Simulation summary

compound	system	functional	remark	result
the reaction MoCl3* → MoCl2* + Cl* on Mo/N-terminated β-Mo2N(001)	-	r2SCAN+rVV10//rev-vdW-DF2	the same calculation in rev-vdW-DF2 missed its lab check	forward barrier E_a,fwd, referenced to the adsorbed reactant 0.00 eV
Ir(C2H4)(CO)3(ads) → Ir(CO)3(ads) + C2H4(ads) on Ir(111)	-	rev-vdW-DF2	this method missed its lab check; a ligand is bound by another atom than usual; an earlier saddle may be higher	forward barrier E_a,fwd, referenced to the adsorbed reactant 1.06 eV
Al(C2H5)2(CH3)* → Al(C2H5)(CH3)* + C2H5* on Al-terminated Al3Ta(110)	-	r2SCAN+rVV10//rev-vdW-DF2	the same calculation in rev-vdW-DF2 missed its lab check	forward barrier E_a,fwd, referenced to the adsorbed reactant 0.31 eV; transition-state energy referenced to the vapour-phase reactant -1.24 eV
SiF3I(a) → SiF3(a) + I(a) on the Si-terminated (111) face of TiSi2, Strukturbericht C54	-	r2SCAN+rVV10//rev-vdW-DF2	the same calculation in rev-vdW-DF2 missed its lab check	forward barrier E_a,fwd, referenced to the adsorbed reactant 0.33 eV; transition-state energy referenced to the vapour-phase reactant -0.01 eV
Ru(0001): cyclo[C(CH2CH3)(O)CHCHCHCHCH]* → cyclo[C(CH2CH3)(O)CHCCHCHCH]* + H*	-	RPBE//rev-vdW-DF2	-	forward barrier E_a,fwd, referenced to the adsorbed reactant 0.91 eV
reaction Rh(acac)(CO)2* → Rh(acac)(CO)* + CO* on Rh(211)	acac: acetylacetonate	optB88-vdW//rev-vdW-DF2	the same calculation in rev-vdW-DF2 missed its lab check	forward barrier E_a,fwd, referenced to the adsorbed reactant 0.11 eV; transition-state energy referenced to the vapour-phase reactant -3.97 eV
MoF* → Mo* + F* on Mo(111)	-	optB88-vdW//rev-vdW-DF2	the same calculation in rev-vdW-DF2 missed its lab check	forward barrier E_a,fwd, referenced to the adsorbed reactant 0.45 eV
dissociation of adsorbed CH3CHNC(CH3)NC(CH2)CH3 into adsorbed CH3C(CH2)NC(CH3)NCCH3 and an adsorbed H atom on Ni-terminated δ-Ni2Si(100) (axes b < a < c)	-	rev-vdW-DF2	this method missed its lab check	forward barrier E_a,fwd, referenced to the adsorbed reactant 1.02 eV; transition-state energy referenced to the vapour-phase reactant -2.10 eV
loss of one Br atom from adsorbed SiBr4 to the surface, forming SiBr3* and Br*, on Si-terminated MoSi2(112) in the tetragonal phase	-	r2SCAN+rVV10//rev-vdW-DF2	the same calculation in rev-vdW-DF2 missed its lab check	forward barrier E_a,fwd, referenced to the adsorbed reactant 0.61 eV; transition-state energy referenced to the vapour-phase reactant 0.06 eV
surface decomposition of Si3H8* to SiH3SiH2SiH2* + H* on the Si termination of CoSi2(111)	-	rev-vdW-DF2	this method missed its lab check; an adsorbed state has a lower form, perhaps behind a barrier; the saddle is mainly another motion than the bond's breaking	forward barrier E_a,fwd, referenced to the adsorbed reactant 0.32 eV
reaction tmeda* → CH3N(CH2)CH2CH2N(CH3)CH3* + H* on Al/Ni-terminated NiAl(110)	tmeda: tetramethylethylenediamine	rev-vdW-DF2	this method missed its lab check	forward barrier E_a,fwd, referenced to the adsorbed reactant 1.27 eV; transition-state energy referenced to the vapour-phase reactant -0.18 eV
Al(CH3)Cl* dissociation to Al(CH3)* + Cl* at the (110) surface of tungsten	-	optB88-vdW//rev-vdW-DF2	the same calculation in rev-vdW-DF2 missed its lab check; a bond is so stretched that an adsorbate may be little more than its pieces	forward barrier E_a,fwd, referenced to the adsorbed reactant 0.01 eV